crystal, symmetry, system, theory, calculated min. direct gap [eV]
tin(IV) fluoride (SnF4), "I4/mmm, #139", "under biaxial strain of +1.6% in the (001) plane, other dimensions fixed", HSE06@PBE, 5.657
In4SeS3, "Pm, #6", -, HSE06@PBE, 2.104